PBEsol ΔSCF on r2SCAN+rVV10 geometries gives a surface Al atom (bonded to 3 N and 2 F; 1.7 Å below the surface's top heavy atom; one of 3 alike) of AlN(0001) surface with three F atoms per four surface Al atoms (remark: its lab check passed, but had no case like this; the slab has an unscreened polarization field; its calibration, in a metal, may not carry over) an Al 2p3/2 BE (vs. E$_{vac}$, one-point calibration to experiment) of 81.08 eV.
B3LYP-D4/C-PCM with 12 explicit outer waters gives aqueous [HfCl(OH)3(H2O)2] (octahedral, singlet) a mean length of the Hf–Cl bonds of 2.569 angstrom, a Hf–O(H) bond length (avg.) of 2.022 angstrom, an average Hf–OH₂ bond length of 2.283 angstrom, a hydrogen-bond number N$_{HB}$ (donor: solute, acceptor: outer waters) of 6 and a total number of HBs accepted from the outer solvating waters of 5.